First-principles data

sX-LDA gives C₄H₄I₂ZnN₂ [Imma] (at 3 GPa) a computed minimum direct energy gap of 2.212 eV.